First-principles data

Task: estimate the N12 result for La3NiBi in R-3m.
Answer: DOS within ~0.4 eV of EF 1.349 states/eV per atom

Q: What does DFT (PBEsol) give for a neutral Sc monovacancy (VSc) (site 1 of 3) in Y3Sc4InN8 in P-4m2 (32-atom cell) (remark: doubtful: the moment doesn't fit the electron count, so bands are partly filled on this k-mesh)?
A: The M_tot per cell is 0.688 μ_B and the maximum local spin moment is 0.094 μ_B.

Task: estimate the DFT (r2SCAN) result for a neutral Se-on-Pd antisite defect (SePd) (next to 4 Se and 2 Te) in Pd2TeSe3 in Pc (24-atom cell, from the pure elements) (remark: doubtful: it includes the strain energy of another functional's geometry).
Answer: ΔEf 2.6 eV

Task: estimate the DFT (r2SCAN) result for CsCdAs(100) surface in P4/nmm (13.8 Å film).
Answer: conduction band minimum below the vacuum level 2.2 eV

Task: estimate the vdW-DF-C09 result for La6C2N in C2/m.
Answer: theoretical E_gap 0.0 eV

Q: What does SevenNet-0+D3(BJ) (machine-learned potential) give for Zn2CdHgTeSe3 in Cm?
A: The cell volume per atom is 27 Å³ per atom.

Task: estimate the DFT-LDA result for substitutional Cr on the Al site (CrAl) in manganese aluminum in Pm-3m (1 in 16) (remark: doubtful).
Answer: DOS within ~0.4 eV of EF 1.212 states/eV per atom, spin polarisation in the vicinity of the Fermi level -64.33 %, M_tot per cell 27.38 μ_B and maximum local spin moment 1.878 μ_B

Task: estimate the hybrid DFT (HSE06) result for substitutional Bi on the Si site (BiSi) in Mn3Fe2Si3 in P63/mcm (16.7% Bi).
Answer: DOS within ~0.4 eV of EF 0.307 states/eV per atom, spin polarisation in the vicinity of the Fermi level -8.07 %, M_tot per cell 31.51 μ_B and maximum local spin moment 4.029 μ_B